With DFT (PBEsol), we obtain for monoclinic FeCo$_{4}$Ni$_{8}$ in C2/m (external pressure of 6 GPa) an a of 7.726 Å, a unit-cell edge length b of 3.429 Å, a c lattice constant of 10.05 Å, a theoretical density of 9.530 g/cm^3, a mean distance to the closest neighbouring atom of 2.418 Å and a shortest Fe–X distance (X in the first shell) of 2.430 Å. With MS-B86bl, we obtain for tetragonal SrCuBi in P4/nmm a volume of 27.6 Å^3/atom. With r2SCAN meta-GGA, we obtain for Rh2CuNiAl2 in Fmm2 a theoretical E$_{g}$ of 0.00 eV. With HSE06 hybrid DFT, we obtain for hexagonal Mg$_{6}$NiGa$_{2}$ in P$\bar{6}$2m an elastic modulus C$_{44}$ of 28.54 GPa, a Poisson's ratio (Hill) of 0.269, an aggregate compressional wave velocity V$_{P}$ of 5.120 km s⁻¹, a polycrystalline transverse sound velocity of 2.879 km s⁻¹ and a Debye temperature from elastic constants of 357.9 K. Calculations on tetragonal FeAlGe in I4mm with HSE06 hybrid DFT yield a wavenumber of the lowest-lying optical phonon at the Brillouin zone centre (negative if imaginary) of 188.3 1/cm. Calculations on Cs3K2AuAs2 in R-3m with PET-OMat-S (machine-learned potential) yield a shear modulus (VRH average) of 7.64 GPa, a Hill-averaged Young's modulus of 19.72 GPa, an elastic modulus C$_{11}$ of 27.44 GPa, an elastic modulus C$_{12}$ of 11.97 GPa, an elastic modulus C$_{13}$ of 6.72 GPa and an elastic modulus C$_{33}$ of 36.10 GPa. With PBEsol+D3, we obtain for orthorhombic CF$_{4}$ in Cmc2$_{1}$ (external pressure of 2 GPa) (remark: doubtful) a harmonic average of the effective mass of holes over crystal directions of 5.234 m₀. With r2SCAN meta-GGA, we obtain for NaBaTiBiO₆ in F4̄3m ((001) in-plane biaxial strain of -1%) (remark: doubtful) a harmonic average of the effective mass of holes over crystal directions of 1.319 m₀. With DFT (PBEsol), we obtain for tetragonal HfTiGe$_{2}$O$_{8}$ in I$\bar{4}$ ((001) in-plane biaxial strain of -1.6%) a median of the optical transition energies of 7.416 eV, an energy relative to the unstrained structure of 8.419 meV per atom and an avg. in-plane stress (+ = tension) of -8.402 GPa. With DFT-LDA, we obtain for triclinic C$_{10}$H$_{24}$Cu$_{2}$N$_{4}$O$_{8}$ in P$\bar{1}$ (external pressure of 2 GPa) (remark: not the ground state; doubtful) a harmonic average of the effective mass of holes over crystal directions of 2.166 m₀. Calculations on monoclinic Pt$_{2}$NiCu$_{3}$ in C2/m with rVV10 (remark: doubtful: it includes the strain energy of another functional's geometry) yield a formation energy of -0.08 eV per atom. Calculations on monoclinic NbMn$_{2}$Te$_{6}$ in C2/m with rVV10 yield a theoretical density of 6.625 g/cm^3, a mean distance to the closest neighbouring atom of 2.679 Å, an a of 16.36 Å, a unit-cell edge length b of 3.760 Å, a c lattice constant of 8.403 Å and an interaxial angle β in the conventional cell of 110.1 degrees. Calculations on rhombohedral MgCu$_{3}$S$_{2}$Se$_{2}$ in R3m with MACE-MPA-0 (machine-learned potential) yield a formation energy of -0.38 eV per atom. Calculations on orthorhombic VFeCoAg in Pmmm with r2SCAN meta-GGA (remark: doubtful: it relaxed to a cell whose proportions differ from the given one's by over 8%) yield a net magnetic moment μ of 0.38 Bohr magnetons per atom. With r2SCAN meta-GGA, we obtain for orthorhombic Ta$_{3}$W$_{2}$Mo$_{3}$ in Pmmm ((001) in-plane biaxial strain of +2%) a reflectivity R(λ = 589 nm) of 53.87 % and an index of refraction at 193 nm of 1.236. Calculations on tetragonal BaCuSeF in P4/nmm with WC yield a conduction-band effective mass of 0.33 m₀.